DFT results

| Crystal | Space group | Case | Method | Remark | Surface energy per unit area [J/m²] | experiment |
|---|---|---|---|---|---|---|
| rutile vanadium dioxide(100) | - | film thickness 11.3 Å | GGA-PBEsol | - | 0.72 | - |
| L10 NiFe(110) | - | film thickness 7.0 Å | GGA-PBEsol | - | 2.81 | - |
| ZrCuSiAs | P4/nmm | (100) surface, 5.5 Å film | GGA-PBEsol | - | 1.92 | - |
| rock-salt LaSb | Fm-3m | (001) surface, 16.4 Å film | GGA-PBEsol | - | 0.58 | - |
| HfZr | P-6m2 | (11-20) surface, 8.0 Å film | MACE-MPA-0 (machine-learned potential) | - | 1.77 | - |
| CaCuP | P63/mmc | (11-20) surface, 6.0 Å film | GGA-PBEsol | - | 1.32 | - |
| trigonal ordered Mg<sub>0.5</sub>Zn<sub>0.5</sub>O(11-20) | P3m1, #156 | film thickness 4.9 Å | GGA-PBEsol | - | 1.26 | - |
| CaPd2As2 | I4/mmm | (100) surface, 6.4 Å film | r2SCAN+rVV10 | doubtful: it includes the strain energy of another functional's geometry | 1.08 | - |
| monoclinic Ni<sub>3</sub>In<sub>2</sub>Bi<sub>2</sub>(110) | C2/m, #12 | film thickness 11.9 Å | MACE-MPA-0 (machine-learned potential) | - | 0.76 | - |
| titanium dioxide-B(001) | - | film thickness 6.3 Å | GGA-PBEsol | - | 0.56 | TiO2 (rutile, P42/mnm): mean surface energy 2.2 J/m² (anhydrous surface) |
| rutile germanium dioxide(001) | - | film thickness 7.2 Å | GGA-PBEsol | - | 2.30 | - |
| Ba3Al2Si2 | Immm | (100) surface, 4.3 Å film | GGA-PBEsol | - | 0.74 | - |
| cubic Al<sub>2</sub>Ti(111) | Fm-3m, #225 | film thickness 7.1 Å | EAM (force field) | doubtful: the cells may differ in a second way, such as a distortion that only some of them made, so their differences needn't come from the stated change | -0.02 | - |
| rhombohedral GaAlO<sub>3</sub>(0001) | R-3, #148 | film thickness 8.8 Å | PET-OMAD-S+D3(BJ) (machine-learned potential) | - | 1.55 | - |
| MnP-type platinum silicide(001) | - | film thickness 11.8 Å | PET-OMat-S (machine-learned potential) | - | 1.38 | - |
| WC-type NbN | P-6m2 | (11-20) surface, 5.9 Å film | GGA-PBEsol | doubtful: it includes the strain energy of another functional's geometry | 3.14 | - |
| tetragonal LaNi<sub>2</sub>P<sub>2</sub>(100) | I4/mmm, #139 | film thickness 4.0 Å | GGA-PBE | - | 1.23 | - |
| nisbite (nickel diantimonide) | - | (010)-oriented surface, film thickness 6.4 Å | GGA-PBEsol | doubtful: it includes the strain energy of another functional's geometry | 1.01 | - |
| Cu3Sn | P63/mmc | (0001) surface, 6.4 Å film | GGA-PBEsol | - | 1.17 | - |
| hexagonal Laves phase Be<sub>2</sub>V(10-10) | - | film thickness 11.3 Å | PET-MAD-S 1.6 (machine-learned potential) | - | 2.97 | - |
| In2GaAlN4 | P3m1 | (11-20) surface, 6.7 Å film | TPSS | doubtful: it includes the strain energy of another functional's geometry | 1.29 | - |
| cubic CaCd<sub>3</sub>(111) | Pm-3m, #221 | film thickness 10.5 Å | revPBE | - | 0.52 | - |
| Cd2SSe | P3m1 | (11-20) surface, 10.5 Å film | GGA-PBE | doubtful: it includes the strain energy of another functional's geometry | 0.26 | - |
| rhombohedral Cu<sub>4</sub>Al<sub>3</sub>(11-20) | R-3m, #166 | film thickness 5.4 Å | GGA-PBE | doubtful: it includes the strain energy of another functional's geometry | 1.39 | - |
| B1 rubidium fluoride(001) | - | film thickness 17.2 Å | GGA-PBE | - | 0.15 | - |
| FeSi-type ruthenium monosilicide(001) | P2<sub>1</sub>3, #198 | film thickness 4.7 Å | RPBE | doubtful: it includes the strain energy of another functional's geometry | 1.78 | - |
| rhombohedral ordered W<sub>0.25</sub>Mo<sub>0.75</sub>(0001) | R-3m, #166 | film thickness 3.7 Å | GGA-PBE | - | 3.11 | - |
| tetragonal BSbO<sub>4</sub>(100) | I-4, #82 | film thickness 12.0 Å | r²SCAN | - | 1.25 | - |
| wurtzite copper(I) chloride(10-10) | - | film thickness 16.6 Å | MACE-MPA-0 (machine-learned potential) | - | -0.10 | - |
| Ta2O5 | Cmmm | (010) surface, 6.5 Å film | r²SCAN | - | 0.82 | - |
| alpha-quartz-type beryllium fluoride(0001) | - | film thickness 7.0 Å | GGA-PBE | doubtful: it includes the strain energy of another functional's geometry | 1.14 | - |
| tetragonal ordered Hf<sub>0.5</sub>Ti<sub>0.5</sub>O<sub>2</sub>(100) | P-42<sub>1</sub>m, #113 | film thickness 4.8 Å | GGA-PBE | - | 0.82 | - |